NaRhO$_{2}$ (space group P6$_{3}$/mmc, No. 194), temperature: 300 by Boltzmann equation in PET-MAD (on a structure that the potential relaxed and DFT didn't) => Tr(κ$_{L}$)/3 at 300 K (BTE, ML interatomic potential) 32.60 W/mK, lattice thermal conductivity (LTC) along the highest-LTC direction, MLFF-based BTE, 300 K 44.70 W/mK, lattice contribution to the thermal conductivity at 300 K, minimized over direction (Boltzmann equation, ML interatomic potential) 8.50 W/mK, ratio of κ$_{L}$ along the most conductive direction to that along the least conductive at 300 K (Boltzmann transport, ML interatomic potential) 5.27, directionally averaged lattice thermal conductivity κ$_{L}$ of the isotopically pure crystal at 300 K from the phonon BTE with an ML potential 32.60 W/mK, average phonon linewidth-to-frequency ratio at 300 K from the Boltzmann transport equation with a machine-learned interatomic potential 1.2 %
ferroelectric orthorhombic zirconium(IV) oxide, temperature: 300 by Boltzmann equation in PET-OMAD, on a structure that the potential relaxed and DFT didn't => Tr(κ$_{L}$)/3 at 300 K (BTE, ML interatomic potential) 8.39 W/mK, lattice thermal conductivity (LTC) along the highest-LTC direction, MLFF-based BTE, 300 K 8.72 W/mK, lattice contribution to the thermal conductivity at 300 K, minimized over direction (Boltzmann equation, ML interatomic potential) 7.82 W/mK, ratio of κ$_{L}$ along the most conductive direction to that along the least conductive at 300 K (Boltzmann transport, ML interatomic potential) 1.12, directionally averaged lattice thermal conductivity κ$_{L}$ of the isotopically pure crystal at 300 K from the phonon BTE with an ML potential 8.46 W/mK, average phonon linewidth-to-frequency ratio at 300 K from the Boltzmann transport equation with a machine-learned interatomic potential 1.9 % [lab value: ZrO2 (phase not stated): thermal conductivity 2 W/(m K) (273 to 1473 K)]
sodium yttrium sulfide (NaYS$_{2}$) (space group R-3m, No. 166), temperature: 300 by Boltzmann equation in PET-MAD, on a structure that the potential relaxed and DFT didn't => Tr(κ$_{L}$)/3 at 300 K (BTE, ML interatomic potential) 5.41 W/mK, lattice thermal conductivity (LTC) along the highest-LTC direction, MLFF-based BTE, 300 K 6.77 W/mK, lattice contribution to the thermal conductivity at 300 K, minimized over direction (Boltzmann equation, ML interatomic potential) 2.70 W/mK, ratio of κ$_{L}$ along the most conductive direction to that along the least conductive at 300 K (Boltzmann transport, ML interatomic potential) 2.51, directionally averaged lattice thermal conductivity κ$_{L}$ of the isotopically pure crystal at 300 K from the phonon BTE with an ML potential 5.44 W/mK, average phonon linewidth-to-frequency ratio at 300 K from the Boltzmann transport equation with a machine-learned interatomic potential 1.4 %
Mg$_{2}$NF (space group I4$_{1}$/amd, No. 141), temperature: 300 by Boltzmann equation in PET-MAD, on a structure that the potential relaxed and DFT didn't => Tr(κ$_{L}$)/3 at 300 K (BTE, ML interatomic potential) 17.78 W/mK, lattice thermal conductivity (LTC) along the highest-LTC direction, MLFF-based BTE, 300 K 20.14 W/mK, lattice contribution to the thermal conductivity at 300 K, minimized over direction (Boltzmann equation, ML interatomic potential) 13.05 W/mK, ratio of κ$_{L}$ along the most conductive direction to that along the least conductive at 300 K (Boltzmann transport, ML interatomic potential) 1.54, directionally averaged lattice thermal conductivity κ$_{L}$ of the isotopically pure crystal at 300 K from the phonon BTE with an ML potential 18.21 W/mK, average phonon linewidth-to-frequency ratio at 300 K from the Boltzmann transport equation with a machine-learned interatomic potential 1.8 %
LiBeP (space group P4/nmm, No. 129), temperature: 300 by Boltzmann equation in PET-MAD (on a structure that the potential relaxed and DFT didn't) => Tr(κ$_{L}$)/3 at 300 K (BTE, ML interatomic potential) 7.10 W/mK, lattice thermal conductivity (LTC) along the highest-LTC direction, MLFF-based BTE, 300 K 8.40 W/mK, lattice contribution to the thermal conductivity at 300 K, minimized over direction (Boltzmann equation, ML interatomic potential) 4.50 W/mK, ratio of κ$_{L}$ along the most conductive direction to that along the least conductive at 300 K (Boltzmann transport, ML interatomic potential) 1.89, directionally averaged lattice thermal conductivity κ$_{L}$ of the isotopically pure crystal at 300 K from the phonon BTE with an ML potential 7.20 W/mK, average phonon linewidth-to-frequency ratio at 300 K from the Boltzmann transport equation with a machine-learned interatomic potential 2.5 %
Ca$_{6}$HgSI$_{6}$Cl$_{6}$ (space group R-3, No. 148), temperature: 300 by Boltzmann equation in PET-MAD, on a structure that the potential relaxed and DFT didn't => Tr(κ$_{L}$)/3 at 300 K (BTE, ML interatomic potential) 0.54 W/mK, lattice thermal conductivity (LTC) along the highest-LTC direction, MLFF-based BTE, 300 K 0.59 W/mK, lattice contribution to the thermal conductivity at 300 K, minimized over direction (Boltzmann equation, ML interatomic potential) 0.52 W/mK, ratio of κ$_{L}$ along the most conductive direction to that along the least conductive at 300 K (Boltzmann transport, ML interatomic potential) 1.14, directionally averaged lattice thermal conductivity κ$_{L}$ of the isotopically pure crystal at 300 K from the phonon BTE with an ML potential 0.54 W/mK, average phonon linewidth-to-frequency ratio at 300 K from the Boltzmann transport equation with a machine-learned interatomic potential 5.5 %
La$_{3}$HoO$_{4}$Te$_{2}$ (space group P4mm, No. 99), temperature: 300 by Boltzmann equation in PET-OMat, on a structure that the potential relaxed and DFT didn't => Tr(κ$_{L}$)/3 at 300 K (BTE, ML interatomic potential) 5.59 W/mK, lattice thermal conductivity (LTC) along the highest-LTC direction, MLFF-based BTE, 300 K 7.62 W/mK, lattice contribution to the thermal conductivity at 300 K, minimized over direction (Boltzmann equation, ML interatomic potential) 1.54 W/mK, ratio of κ$_{L}$ along the most conductive direction to that along the least conductive at 300 K (Boltzmann transport, ML interatomic potential) 4.94, directionally averaged lattice thermal conductivity κ$_{L}$ of the isotopically pure crystal at 300 K from the phonon BTE with an ML potential 5.67 W/mK, average phonon linewidth-to-frequency ratio at 300 K from the Boltzmann transport equation with a machine-learned interatomic potential 1.8 %
TiGeO4 (space group Cmmm), temperature: 300 by Boltzmann equation in PET-MAD (on a structure that the potential relaxed and DFT didn't) => Tr(κ$_{L}$)/3 at 300 K (BTE, ML interatomic potential) 17.90 W/mK, lattice thermal conductivity (LTC) along the highest-LTC direction, MLFF-based BTE, 300 K 25.00 W/mK, lattice contribution to the thermal conductivity at 300 K, minimized over direction (Boltzmann equation, ML interatomic potential) 13.2 W/mK, ratio of κ$_{L}$ along the most conductive direction to that along the least conductive at 300 K (Boltzmann transport, ML interatomic potential) 1.90, directionally averaged lattice thermal conductivity κ$_{L}$ of the isotopically pure crystal at 300 K from the phonon BTE with an ML potential 18.20 W/mK, average phonon linewidth-to-frequency ratio at 300 K from the Boltzmann transport equation with a machine-learned interatomic potential 2.5 %
AgIn$_{3}$Ga$_{2}$O$_{8}$ (space group R-3m, No. 166), temperature: 300 by Boltzmann equation in PET-MAD, on a structure that the potential relaxed and DFT didn't => Tr(κ$_{L}$)/3 at 300 K (BTE, ML interatomic potential) 12.52 W/mK, lattice thermal conductivity (LTC) along the highest-LTC direction, MLFF-based BTE, 300 K 14.53 W/mK, lattice contribution to the thermal conductivity at 300 K, minimized over direction (Boltzmann equation, ML interatomic potential) 8.50 W/mK, ratio of κ$_{L}$ along the most conductive direction to that along the least conductive at 300 K (Boltzmann transport, ML interatomic potential) 1.71, directionally averaged lattice thermal conductivity κ$_{L}$ of the isotopically pure crystal at 300 K from the phonon BTE with an ML potential 12.65 W/mK, average phonon linewidth-to-frequency ratio at 300 K from the Boltzmann transport equation with a machine-learned interatomic potential 2.2 %
Cu$_{2}$Th$_{3}$As$_{2}$O$_{4}$ (space group I4/mmm, No. 139), temperature: 300 by Boltzmann equation in PET-MAD, on a structure that the potential relaxed and DFT didn't => Tr(κ$_{L}$)/3 at 300 K (BTE, ML interatomic potential) 3.45 W/mK, lattice thermal conductivity (LTC) along the highest-LTC direction, MLFF-based BTE, 300 K 4.60 W/mK, lattice contribution to the thermal conductivity at 300 K, minimized over direction (Boltzmann equation, ML interatomic potential) 1.13 W/mK, ratio of κ$_{L}$ along the most conductive direction to that along the least conductive at 300 K (Boltzmann transport, ML interatomic potential) 4.05, directionally averaged lattice thermal conductivity κ$_{L}$ of the isotopically pure crystal at 300 K from the phonon BTE with an ML potential 3.45 W/mK, average phonon linewidth-to-frequency ratio at 300 K from the Boltzmann transport equation with a machine-learned interatomic potential 3.4 %
BaInPCl (space group R-3m, No. 166), temperature: 300 by Boltzmann equation in PET-MAD, on a structure that the potential relaxed and DFT didn't => Tr(κ$_{L}$)/3 at 300 K (BTE, ML interatomic potential) 2.45 W/mK, directionally averaged lattice thermal conductivity κ$_{L}$ of the isotopically pure crystal at 300 K from the phonon BTE with an ML potential 2.47 W/mK, average phonon linewidth-to-frequency ratio at 300 K from the Boltzmann transport equation with a machine-learned interatomic potential 1.9 %, coherence (tunnelling) conductivity normalised to total κ$_{L}$ at 300 K (BTE, MLIP force constants) 3 %, four-phonon scattering fraction for heat-carrying phonons at 300 K (BTE, MLIP) 10 %, mean free path above which phonons carry half of the heat at 300 K (Boltzmann transport, machine-learned potential) 30.6 nm
LiNbO3-type ZnTiO3 (space group R3c), temperature: 300 by Boltzmann equation in PET-MAD, on a structure that the potential relaxed and DFT didn't => Tr(κ$_{L}$)/3 at 300 K (BTE, ML interatomic potential) 5.11 W/mK, lattice thermal conductivity (LTC) along the highest-LTC direction, MLFF-based BTE, 300 K 5.62 W/mK, lattice contribution to the thermal conductivity at 300 K, minimized over direction (Boltzmann equation, ML interatomic potential) 4.86 W/mK, ratio of κ$_{L}$ along the most conductive direction to that along the least conductive at 300 K (Boltzmann transport, ML interatomic potential) 1.16, directionally averaged lattice thermal conductivity κ$_{L}$ of the isotopically pure crystal at 300 K from the phonon BTE with an ML potential 5.16 W/mK, average phonon linewidth-to-frequency ratio at 300 K from the Boltzmann transport equation with a machine-learned interatomic potential 3.5 %
Rb$_{2}$GeS$_{3}$ (space group C2/m, No. 12), temperature: 300 by Boltzmann equation in PET-MAD, on a structure that the potential relaxed and DFT didn't => Tr(κ$_{L}$)/3 at 300 K (BTE, ML interatomic potential) 0.54 W/mK, lattice thermal conductivity (LTC) along the highest-LTC direction, MLFF-based BTE, 300 K 0.62 W/mK, lattice contribution to the thermal conductivity at 300 K, minimized over direction (Boltzmann equation, ML interatomic potential) 0.43 W/mK, ratio of κ$_{L}$ along the most conductive direction to that along the least conductive at 300 K (Boltzmann transport, ML interatomic potential) 1.46, directionally averaged lattice thermal conductivity κ$_{L}$ of the isotopically pure crystal at 300 K from the phonon BTE with an ML potential 0.55 W/mK, average phonon linewidth-to-frequency ratio at 300 K from the Boltzmann transport equation with a machine-learned interatomic potential 7.6 %
Ba$_{2}$ZnS$_{3}$ (space group Pnma, No. 62), temperature: 300 by Boltzmann equation in PET-MAD, on a structure that the potential relaxed and DFT didn't => Tr(κ$_{L}$)/3 at 300 K (BTE, ML interatomic potential) 1.68 W/mK, lattice thermal conductivity (LTC) along the highest-LTC direction, MLFF-based BTE, 300 K 2.15 W/mK, lattice contribution to the thermal conductivity at 300 K, minimized over direction (Boltzmann equation, ML interatomic potential) 1.37 W/mK, ratio of κ$_{L}$ along the most conductive direction to that along the least conductive at 300 K (Boltzmann transport, ML interatomic potential) 1.57, directionally averaged lattice thermal conductivity κ$_{L}$ of the isotopically pure crystal at 300 K from the phonon BTE with an ML potential 1.69 W/mK, average phonon linewidth-to-frequency ratio at 300 K from the Boltzmann transport equation with a machine-learned interatomic potential 2.6 %
KAgO$_{2}$ (space group Cmcm, No. 63), temperature: 300 by Boltzmann equation in PET-MAD, on a structure that the potential relaxed and DFT didn't => Tr(κ$_{L}$)/3 at 300 K (BTE, ML interatomic potential) 4.61 W/mK, lattice thermal conductivity (LTC) along the highest-LTC direction, MLFF-based BTE, 300 K 10.35 W/mK, lattice contribution to the thermal conductivity at 300 K, minimized over direction (Boltzmann equation, ML interatomic potential) 1.30 W/mK, ratio of κ$_{L}$ along the most conductive direction to that along the least conductive at 300 K (Boltzmann transport, ML interatomic potential) 7.94, directionally averaged lattice thermal conductivity κ$_{L}$ of the isotopically pure crystal at 300 K from the phonon BTE with an ML potential 4.65 W/mK, average phonon linewidth-to-frequency ratio at 300 K from the Boltzmann transport equation with a machine-learned interatomic potential 3.0 %
Na$_{2}$AgTaO$_{4}$ (space group P2/c, No. 13), temperature: 300 by Boltzmann equation in PET-MAD, on a structure that the potential relaxed and DFT didn't => Tr(κ$_{L}$)/3 at 300 K (BTE, ML interatomic potential) 1.78 W/mK, lattice thermal conductivity (LTC) along the highest-LTC direction, MLFF-based BTE, 300 K 2.81 W/mK, lattice contribution to the thermal conductivity at 300 K, minimized over direction (Boltzmann equation, ML interatomic potential) 0.92 W/mK, ratio of κ$_{L}$ along the most conductive direction to that along the least conductive at 300 K (Boltzmann transport, ML interatomic potential) 3.06, directionally averaged lattice thermal conductivity κ$_{L}$ of the isotopically pure crystal at 300 K from the phonon BTE with an ML potential 1.78 W/mK, average phonon linewidth-to-frequency ratio at 300 K from the Boltzmann transport equation with a machine-learned interatomic potential 4.0 %